Simulation summary

compound & space group & functional & result & lab value \\
\hline
SrZnNiF6 & P-31c & r2SCAN+U shifted to the HSE06 gap & refractive index at long wavelengths 1.48; electronic permittivity 2.18; refractive index at 589 nm 1.48; birefringence at long wavelengths 0.008; birefringence at 589 nm 0.008; Abbe number 81 & - \\
thallium manganese bromide (TlMnBr4) & P-1 & r2SCAN+U+rVV10 shifted to the HSE06 gap & refractive index at long wavelengths 2.46; electronic permittivity 6.04; refractive index at 589 nm 2.05; birefringence at long wavelengths 0.649; birefringence at 589 nm 1.031; onset of direct absorption at 1 per μm 1.16 eV & - \\
La3Cr2CmV2O12 & Pmm2 & r2SCAN+U shifted to the HSE06 gap & refractive index at long wavelengths 2.25; electronic permittivity 5.06; refractive index at 589 nm 2.33; birefringence at long wavelengths 0.076; birefringence at 589 nm 0.106; onset of direct absorption at 1 per μm 2.83 eV & - \\
yttrium sesquioxide & P21/m & r2SCAN shifted to the HSE06 gap & refractive index at long wavelengths 1.93; electronic permittivity 3.74; refractive index at 589 nm 1.96; birefringence at long wavelengths 0.038; birefringence at 589 nm 0.041; Abbe number 45 & Y2O3 (Ia-3): refractive index = 1.892 (n_infinity, electronic long-wavelength limit), electronic permittivity = 3.72 (square of refractive index) \\
Ca10V3O12(PO4)3F2 & P-6 & r2SCAN shifted to the HSE06 gap & refractive index at long wavelengths 1.77; electronic permittivity 3.14; refractive index at 589 nm 1.80; birefringence at long wavelengths 0.000; birefringence at 589 nm 0.000; Abbe number 42 & - \\
bismuth zinc fluoride (BiZnF5) & C2/c & r2SCAN shifted to the HSE06 gap with spin–orbit coupling & refractive index at long wavelengths 1.64; electronic permittivity 2.69; refractive index at 589 nm 1.67; birefringence at long wavelengths 0.028; birefringence at 589 nm 0.026; Abbe number 29 & - \\
strontium chromite & P4/mbm & r2SCAN+U shifted to the HSE06 gap & refractive index at long wavelengths 2.60; electronic permittivity 6.75; refractive index at 589 nm 3.08; onset of direct absorption at 1 per μm 2.45 eV; calculated onset above band gap 0.35 eV; onset of direct absorption at 10 per μm 2.60 eV & - \\
Ag7PSe6 & P213 & r2SCAN shifted to the HSE06 gap & refractive index at long wavelengths 2.87; electronic permittivity 8.21; refractive index at 589 nm 3.24; onset of direct absorption at 1 per μm 1.40 eV; calculated onset above band gap 0.04 eV; onset of direct absorption at 10 per μm 2.38 eV & - \\
calcium selenite & P21/c & r2SCAN shifted to the HSE06 gap & refractive index at long wavelengths 1.83; electronic permittivity 3.35; refractive index at 589 nm 1.86; birefringence at long wavelengths 0.147; birefringence at 589 nm 0.156; Abbe number 42 & - \\
sodium thallium silver chloride (Na2TlAg3Cl6) & C2/m & r2SCAN+rVV10 shifted to the HSE06 gap & refractive index at long wavelengths 1.95; electronic permittivity 3.81; refractive index at 589 nm 2.01; birefringence at long wavelengths 0.030; birefringence at 589 nm 0.035; Abbe number 23 & - \\
chromium protactinium zirconium oxide (CrPaZrO6) & P-31c & r2SCAN+U shifted to the HSE06 gap & refractive index at long wavelengths 2.18; electronic permittivity 4.76; refractive index at 589 nm 2.24; birefringence at long wavelengths 0.200; birefringence at 589 nm 0.214; Abbe number 26 & - \\
silver copper indium sulfide (AgCuIn2S4) & I-4 & r2SCAN shifted to the HSE06 gap & refractive index at long wavelengths 2.63; electronic permittivity 6.89; refractive index at 589 nm 2.75; birefringence at long wavelengths 0.024; birefringence at 589 nm 0.090; onset of direct absorption at 1 per μm 1.31 eV & - \\